## Co4NiCu2 (No. 166), (11-20)-oriented surface, 6.2 Å film
r²SCAN results
remark: doubtful: it includes the strain energy of another functional's geometry
surface energy γ: 2.3 J m⁻²

## Lu2MoO6 (No. 121), (101)-oriented surface, 15.4 Å film
WC results
remark: doubtful: it includes the strain energy of another functional's geometry
surface energy γ: 0.9 J m⁻²

## Hg3Zn2Te5 (No. 119), (100)-oriented surface, 8.9 Å film
PBEsol results
surface energy γ: 0.2 J m⁻²

## Cd3HgS2Se2 (No. 160), (11-20)-oriented surface, 4.2 Å film
HSE06 results
surface energy γ: 0.2 J m⁻²

## BeGeN2 (Pna21), (010) surface, 11.8 Å film
r²SCAN+rVV10 results
surface energy γ: 2.4 J m⁻²

## LuPb2 (No. 139), (100)-oriented surface, 7.7 Å film
PET-OMAD-S (machine-learned potential) results
surface energy γ: 0.7 J m⁻²

## Ni2SnSb (No. 57), (010)-oriented surface, 10.2 Å film
HSE06 results
remark: doubtful: it includes the strain energy of another functional's geometry
surface energy γ: 1.2 J m⁻²

## ScV2 (No. 139), (101)-oriented surface, 9.0 Å film
LDA results
remark: doubtful: it includes the strain energy of another functional's geometry
surface energy γ: 2.0 J m⁻²

## Mn2AlSi (No. 139), (100)-oriented surface, 5.6 Å film
HISS results
remark: doubtful: it includes the strain energy of another functional's geometry
surface energy γ: 0.7 J m⁻²

## ZnGa4Al5 (No. 10), (110)-oriented surface, 4.1 Å film
HSE06 results
remark: doubtful: it includes the strain energy of another functional's geometry
surface energy γ: 0.7 J m⁻²

## MgTiN2 (R-3m), (10-10) surface, 3.5 Å film
PBEsol results
surface energy γ: 2.4 J m⁻²

## In6Ga2Bi (No. 12), (010)-oriented surface, 9.4 Å film
PET-OMAD-S (machine-learned potential) results
surface energy γ: 0.4 J m⁻²

## YTaN2 (R-3m), (10-10) surface, 4.6 Å film
N12 results
remark: doubtful: it includes the strain energy of another functional's geometry
surface energy γ: 2.2 J m⁻²

## Al2CS (I-42d), (110) surface, 7.1 Å film
WC results
remark: doubtful: it includes the strain energy of another functional's geometry
surface energy γ: 1.6 J m⁻²

## SnPtS2Te2 (No. 44), (010)-oriented surface, 7.8 Å film
WC results
remark: doubtful: it includes the strain energy of another functional's geometry
surface energy γ: 0.4 J m⁻²

## CaLaRh4In2 (No. 187), (11-20)-oriented surface, 11.3 Å film
PET-OMAD-S (machine-learned potential) results
surface energy γ: 1.1 J m⁻²